{"formula": "GaAl2As3", "sg": "P3m1", "case": "(11-20) surface, 8.0 Å film", "xc": "GGA-PBEsol", "surface energy γ [J m-2]": 0.76}
{"formula": "CoNiCu2", "sg": "Pmmm", "xc": "MACE-MPA-0 (machine-learned potential)", "remark": "without LO-TO splitting", "highest optical phonon frequency at Γ [cm-1]": 249}